Formula  Case  Theory  Remark  ⁶⁹Ga nuclear quadrupole coupling eQV_zz/h [MHz]  net unpaired spin inside the atomic Voronoi polyhedron [electrons]
hexagonal gallium mononitride  nearest-neighbor N_i–Fe_Ga pair, charge +1, spin 5/2, about C1 symmetry, nucleus: Ga with 4 N at 1.94 to 1.95 Å, 3.16 Å from the atom with the most spin  PBEsol on HSE06 geometries  a state with opposed spins is lower; not HSE06's ground state  -4.98  0.010
monoclinic gallium sesquioxide  nearest-neighbor Sn_Ga–Li_Ga pair, charge 0, spin 1/2, on the Ga site with 6 O at a mean 2.00 Å and the Ga site with 6 O at a mean 2.00 Å, about C1 symmetry, nucleus: Ga with 4 O at 1.80 to 1.88 Å, 3.31 Å from the atom with the most spin  PBEsol on HSE06 geometries  -  18.9  -0.002